With DFT-PBEsol, we obtain for orthorhombic SrGaP (Pnma) a Voigt–Reuss–Hill shear modulus of 34.64 GPa, a modulus of elasticity (Hill average) of 83.92 GPa, a ν (Hill average) of 0.211, a vL (polycrystal) of 4.622 km s⁻¹, a polycrystalline transverse sound velocity of 2.796 km s⁻¹ and a Debye temperature derived from elastic moduli of 321.1 K.
Calculations on trigonal Li2TiF6 (P-31m) with SevenNet-0 (machine-learned potential) yield an elastic constant C44 of 31.53 GPa, a ν (Hill average) of 0.263, a vL (polycrystal) of 5.671 km s⁻¹, a polycrystalline transverse sound velocity of 3.217 km s⁻¹ and a Debye temperature derived from elastic moduli of 483.6 K.
With DFT (LDA), we obtain for a tetragonal Zr2BiO2(101) slab (I4/mmm) (7.1 Å film) an E_vac − E_VBM of 2.98 eV.
With DFT-r2SCAN, we obtain for As_Ti in tetragonal Sn2TiO4 (P4_2/mbc) (1 in 4) a unit-cell edge length a of 8.515 Å, a unit-cell edge length c of 5.947 Å, a ⟨dNN⟩ (dopant site, 6-fold coordination) of 1.928 Å and a ΔV/V (per-atom volumes) of -0.027 %.
Calculations on a film, in (110) orientation, of Rb2TeO2F4 (about 10 Å thick ({10-10} on the underlying hexagonal axes), with K for the outermost Rb) with DFT-HSE06 yield an electron affinity of 2.49 eV.
With r²SCAN+D3(BJ), we obtain for a sheet of UNI (P4/nmm) (2 layers) (remark: doubtful) a DOS within ~0.2 eV of EF of 0.560 states/eV per atom and a spin polarisation in the vicinity of the Fermi level of 100 %.
Calculations on a neutral Pt vacancy (next to 2 Fe, 6 Ni and 4 Pt) in FePt6Ni5 (Cmmm) (36-atom cell, from the pure elements) with PET-OMat-S (machine-learned potential) yield a formation energy of 1.65 eV.
Calculations on Si_Al (site 2 of 3) in rhombohedral In2Ga2Al3N7 (R3m) (16.7% Si) with DFT-PBEsol (remark: doubtful) yield a total spin magnetic moment of the cell of 0.386 μB and a maximum spin magnetic moment on a single atom of 0.040 μB.
With MACE-MPA-0 (machine-learned potential), we obtain for B_Al in orthorhombic Sc3InAl2N6 (Pmmm) (1 in 8) a substitution energy of 2.48 eV.
Calculations on monoclinic Co2NiPtCu6 (Pm) with DFT-HSE06 (remark: doubtful: the cell isn't fully relaxed) yield a ΔEf of -0.06 eV atom⁻¹.
Calculations on hexagonal Y3O (P6_322) with DFT-r2SCAN yield a unit-cell edge length a of 6.193 Å and a unit-cell edge length c of 5.636 Å.
Calculations on monoclinic AuCu2In4 (C2/m) with DFT-PBEsol yield a V/N of 20.2 Å3/atom.